r2SCAN+rVV10 run on a-SiO2 (4.1 OH/nm²), band of the Si-C stretch of C bonded to two C and Si (mixed with the C-C stretch of CH bonded to two C; bend of CH bonded to two C; one mode per cell) at the reacting site after the step O-H* + SiPh(OMe)3 → O-SiPh(OMe)2* + MeOH, cell area 1.5 nm² (remark: one small patch, and a learned potential made the glass; the product may have lower forms) finished: average bond length for the stretching mode = 1.833 angstrom, longitudinal Cartesian force constant between the bonded atoms = 16.8 eV/Å², portion of the band attributable to the stated motion = 33 %
HSE06-D3(BJ)//r2SCAN+rVV10 run on (001) facet of SnF4, reaction Sn* + F* + C2H6(g) → Sn(C2H5)* + HF(g) at a top Sn atom (originally bonded to 6 F), 1.65 nm² surface cell (remark: not checked against measurements) finished: ligand uptake energy (negative = exothermic) = -0.17 eV